r2SCAN-D4/SMD//B3LYP-D4 gives water attack on the SiN_x model cluster Si(NH2)3-NHSiH3 in the aqueous phase with rupture of the Si–N bond (pure water, 3 explicit water molecules added, via the associative pathway) (remark: this method missed its lab check; in ωB97M-V/SMD it lies below a neighboring minimum, so is no barrier from that side) a Gibbs energy of the third transition state relative to the separated reactants (H transfer, 25 °C) of 13.7 kJ/mol. ωB97M-V/SMD//B3LYP-D4 gives the reaction of HF with Si(OSiH3)(OH)2–OH (model compound for SiO2) that cleaves the Si–O linkage in aqueous solution (3 additional explicit H₂O, etchant at 1 mol L⁻¹, associative reaction path) (remark: this method missed its lab check) a Gibbs energy of the third transition state relative to the separated reactants (Si-O breaks, 25 °C) of 27.3 kJ/mol and a Gibbs energy of the product complex relative to the separated reactants (25 °C) of -4.5 kJ/mol. PBE0-D3(BJ)/SMD//B3LYP-D4 predicts that the aqueous cleavage of the Si-O bond of SiF3-OSi(OH)3 (a cluster model of SiO2) by H2F3⁻ (3 further explicit waters, etchant at 1 mol/L, associative path) (remark: this method missed its lab check; in ωB97M-V/SMD it lies below a neighboring minimum, so is no barrier from that side) has a Gibbs energy of the third transition state relative to the separated reactants (H transfer, 25 °C) of -20.6 kJ/mol. ωB97M-V/C-PCM//B3LYP-D4 predicts that the aqueous cleavage of the Si-N bond of Si(NH2)2(OH)-NHSiH3 (a cluster model of silicon nitride) by acetic acid (3 additional explicit H₂O, etchant at 1 mol L⁻¹, associative reaction path) (remark: this method missed its lab check; in ωB97M-V/SMD it lies below a neighboring minimum, so is no barrier from that side) has a Gibbs energy of the third transition state relative to the separated reactants (H transfer, 25 °C) of 0.5 kJ/mol. LC-ωPBE-D3(BJ)/SMD//B3LYP-D4 predicts that the aqueous cleavage of the Si-O bond of Si(OSiH3)2(CH3)-OSiH3 (a cluster model of a low-k organosilicate) by HF with acetic acid (3 extra explicit H2O, [preassociated etchant] = 1 M, associative mechanism) (remark: this method missed its lab check; in ωB97M-V/SMD it lies below a neighboring minimum, so is no barrier from that side) has a Gibbs energy of the third transition state relative to the separated reactants (Si-O breaks, 25 °C) of 52.4 kJ/mol. ωB97M-V/SMD//B3LYP-D4 predicts that the aqueous reaction Si(NH2)2(OH)-NHSiH3 + OH⁻ (Si–N scission, SiN_x cluster model) (3 additional explicit H₂O, etchant at 1 mol L⁻¹, associative reaction path) (remark: this method missed its lab check; in ωB97M-V/SMD it lies below a neighboring minimum, so is no barrier from that side) has a Gibbs energy of the third transition state relative to the separated reactants (Si-N breaks, 25 °C) of 51.5 kJ/mol. LC-ωPBE-D3(BJ)/SMD//B3LYP-D4 gives the reaction of H2SO4 with SiF3–OSi(OH)3 (model compound for SiO2) that cleaves the Si–O linkage in aqueous solution (3 extra explicit H2O, [preassociated etchant] = 1 M, associative mechanism) (remark: this method missed its lab check; in ωB97M-V/SMD it lies below a neighboring minimum, so is no barrier from that side) a Gibbs energy of the third transition state relative to the separated reactants (H transfer, 25 °C) of 42.0 kJ/mol. LC-ωPBE-D3(BJ)/SMD//B3LYP-D4 predicts that the two-HF pathway for Al–N cleavage in the Al(OH)2(H2O)-NHAl(OH)2(H2O) model of AlN in aqueous solution (3 additional explicit water molecules, 1 M preassociated etchant, incoming ligand binds to the metal first) (remark: this method missed its lab check; no saddle was found, so a constrained structure stands in for it; includes the metal's uptake of water; the metal may hold too few waters; forms with a further bridge, which can be much lower, were left out) has a Gibbs energy of the third transition state relative to the separated reactants (Al-N breaks, 25 °C) of -29.3 kJ/mol. ωB97M-V/SMD//B3LYP-D4 predicts that the splitting of Si(OH)F2-OSiH3 (model cluster for SiO2) at its Si–O bond by the HF2⁻ anion together with the NH4⁺ cation in aqueous medium (3 extra explicit H2O, [preassociated etchant] = 1 M, associative mechanism) (remark: this method missed its lab check; in ωB97M-V/SMD it lies below a neighboring minimum, so is no barrier from that side) has a Gibbs energy of the third transition state relative to the separated reactants (2 H transfers, 25 °C) of 6.4 kJ/mol and a Gibbs energy of the fourth transition state relative to the separated reactants (H transfer, 25 °C) of 3.7 kJ/mol. DLPNO-CCSD(T)/CBS//B3LYP-D4 plus ωB97M-V/SMD solvation predicts that the aqueous cleavage of the Si-Si bond of SiH2(SiH3)-SiH3 (a cluster model of silicon) by OH⁻ (3 further explicit waters, etchant at 1 mol/L, associative path) (remark: this method missed its lab check; in ωB97M-V/SMD it lies below a neighboring minimum, so is no barrier from that side) has a Gibbs energy of the third transition state relative to the separated reactants (H transfer, 25 °C) of 41.3 kJ/mol. PBE0-D3(BJ)/SMD//B3LYP-D4 gives Si–C bond cleavage in the SiC or SiCO cluster model Si(CH2SiH3)2(OH)-CH2SiH3 by HF in aqueous solution (3 more waters included explicitly, 1 mol dm⁻³ etchant, proceeds dissociatively) (remark: this method missed its lab check; no saddle was found, so a constrained structure stands in for it) a Gibbs energy of the third transition state relative to the separated reactants (Si-F forms and 3 H transfers, 25 °C) of 124.5 kJ/mol. r2SCAN-D4/SMD//B3LYP-D4 gives Si–Si bond rupture in aqueous medium with F⁻ as the etching species (silicon represented by the cluster SiH2(OH)–SiH3) (3 additional explicit H₂O, etchant at 1 mol L⁻¹, associative reaction path) (remark: this method missed its lab check; in ωB97M-V/SMD it lies below a neighboring minimum, so is no barrier from that side) a Gibbs energy of the third transition state relative to the separated reactants (H transfer, 25 °C) of 34.1 kJ/mol. r2SCAN-D4/SMD//B3LYP-D4 predicts that the aqueous cleavage of the Si-O bond of Si(OSiH3)F2-OSiH3 (a cluster model of SiO2) by water (helped by NH4⁺) (3 additional explicit H₂O, etchant at 1 mol L⁻¹, associative reaction path) (remark: this method missed its lab check; in ωB97M-V/SMD it lies below a neighboring minimum, so is no barrier from that side) has a Gibbs energy of the third transition state relative to the separated reactants (H transfer, 25 °C) of 41.8 kJ/mol. PBE0-D3(BJ)/SMD//B3LYP-D4 gives the cleavage of the Ge–O bond by HF in water for the Ge(OH)2F-OSiH3 cluster model of oxidized SiGe (3 additional explicit H₂O, etchant at 1 mol L⁻¹, associative reaction path) (remark: this method missed its lab check; in ωB97M-V/SMD it lies below a neighboring minimum, so is no barrier from that side) a Gibbs energy of the third transition state relative to the separated reactants (2 H transfers, 25 °C) of 31.6 kJ/mol and a Gibbs energy of the fourth transition state relative to the separated reactants (H transfer, 25 °C) of 30.8 kJ/mol. ωB97M-V/C-PCM//B3LYP-D4 predicts that the aqueous cleavage of the Si-N bond of Si(SiH3)(NH2)2-NHSiH3 (a cluster model of silicon-rich nitride) by F⁻ (3 further explicit waters, etchant at 1 mol/L, associative path) (remark: this method missed its lab check; the vibrations don't confirm a saddle) has a Gibbs energy of the third transition state relative to the separated reactants (Si-N breaks, 25 °C) of 83.8 kJ/mol. PBE0-D3(BJ)/SMD//B3LYP-D4 gives the aqueous cleavage of the Si-H bond of SiH(SiH3)2-H (a cluster model of silicon) by OH⁻ (3 further explicit waters, etchant at 1 mol/L, associative path) (remark: this method missed its lab check; in ωB97M-V/SMD it lies below a neighboring minimum, so is no barrier from that side) a Gibbs energy of the third transition state relative to the separated reactants (H transfer, 25 °C) of 53.2 kJ/mol. r2SCAN-D4/SMD//B3LYP-D4 predicts that aqueous-phase Si–O bond scission in the SiO2 cluster model Si(OH)2F-OSiH3 by HF in the presence of HCl (3 extra explicit H2O, [preassociated etchant] = 1 M, associative mechanism) (remark: this method missed its lab check; in ωB97M-V/SMD it lies below a neighboring minimum, so is no barrier from that side) has a Gibbs energy of the third transition state relative to the separated reactants (Si-O breaks, 25 °C) of 31.4 kJ/mol. LC-ωPBE-D3(BJ)/SMD//B3LYP-D4 predicts that Si-N bond breaking by OH⁻(aq) in SiCN modeled as a Si(OH)3-NHCH3 cluster (3 additional explicit H₂O, etchant at 1 mol L⁻¹, associative reaction path) (remark: this method missed its lab check; in ωB97M-V/SMD it lies below a neighboring minimum, so is no barrier from that side) has a Gibbs energy of the third transition state relative to the separated reactants (H transfer, 25 °C) of 2.9 kJ/mol. PBE0-D3(BJ)/SMD//B3LYP-D4 predicts that cleavage of the Si–O bond in Si(CH3)(OH)2-OSi(OH)3, a molecular model of low-k organosilicate glass, by aqueous HF + H3O⁺ (3 extra explicit H2O, [preassociated etchant] = 1 M, associative mechanism) (remark: this method missed its lab check; in ωB97M-V/SMD it lies below a neighboring minimum, so is no barrier from that side) has a Gibbs energy of the third transition state relative to the separated reactants (H transfer, 25 °C) of 45.2 kJ/mol. ωB97M-V/C-PCM//B3LYP-D4 predicts that Si–N bond cleavage in Si(NH2)2F-NHSiH3 (silicon nitride cluster model) via acid hydrolysis with aqueous H3O⁺ (3 additional explicit H₂O, etchant at 1 mol L⁻¹, associative reaction path) (remark: this method missed its lab check; in ωB97M-V/SMD it lies below a neighboring minimum, so is no barrier from that side) has a Gibbs energy of the third transition state relative to the separated reactants (2 H transfers, 25 °C) of -16.2 kJ/mol. PBE0-D3(BJ)/SMD//B3LYP-D4 gives the reaction of SiF3–OSi(OSiH3)3 (model compound for SiO2) with HF and the H3O⁺ ion that cleaves the Si–O linkage in water (3 extra explicit H2O, [preassociated etchant] = 1 M, associative mechanism) (remark: this method missed its lab check; in ωB97M-V/SMD it lies below a neighboring minimum, so is no barrier from that side) a Gibbs energy of the third transition state relative to the separated reactants (H transfer, 25 °C) of 34.9 kJ/mol. r2SCAN-D4/SMD//B3LYP-D4 predicts that the aqueous cleavage of the Si-Si bond of SiH(SiH3)(OH)-SiH3 (a cluster model of silicon) by F⁻ (3 further explicit waters, etchant at 1 mol/L, associative path) (remark: this method missed its lab check; in ωB97M-V/SMD it lies below a neighboring minimum, so is no barrier from that side) has a Gibbs energy of the third transition state relative to the separated reactants (H transfer, 25 °C) of 39.7 kJ/mol. ωB97M-V/SMD//B3LYP-D4 predicts that the aqueous cleavage of the Si-N bond of Si(NHSiH3)2F-NHSiH3 (a cluster model of silicon nitride) by H2F3⁻ (3 further explicit waters, etchant at 1 mol/L, associative path) (remark: this method missed its lab check) has a Gibbs energy of the third transition state relative to the separated reactants (Si-N breaks, 25 °C) of 6.5 kJ/mol and a Gibbs energy of the product complex relative to the separated reactants (25 °C) of -62.1 kJ/mol. ωB97M-V/SMD//B3LYP-D4 predicts that the aqueous cleavage of the Si-Si bond of SiH2-SiH2 in the ring SiH2(SiH2)3 (a cluster model of amorphous silicon) by F⁻ (3 additional explicit H₂O, etchant at 1 mol L⁻¹, associative reaction path) (remark: this method missed its lab check; no saddle was found, so a constrained structure stands in for it) has a Gibbs energy of the third transition state relative to the separated reactants (Si-O forms, 25 °C) of 34.6 kJ/mol.